Within r2SCAN, CaTiSiO5 (C2/c) is found to have a K0 of 136 GPa. Measurements on it find a bulk modulus of 131.4 GPa (titanite A2/a, isothermal, high-pressure A2/a phase, fit to data above 3.6 GPa, K' fixed at 4, high-pressure X-ray diffraction).
Within r2SCAN, inverse Heusler Fe2CoSi (F-43m) is found to have a K0 of 218 GPa.
AlIr2Mg (Fm-3m) was studied in r2SCAN, where its K0 equals 209 GPa.
ZnCuPt2 (Fm-3m) was studied in r2SCAN, where its K0 equals 209 GPa.